First-principles data

DFT-PBEsol gives a Ti atom occupying a vanadium lattice site (Ti_V) in monoclinic V2CaO6 in C2/m (site fraction 1/6) a lattice parameter a of 10.66 Å, a cell length b of 3.632 Å, a c-axis length of 7.206 Å, a mean distance between the dopant and its 5 nearest neighbours of 1.890 Å and a volumetric strain based on volume per atom of 1.322 %.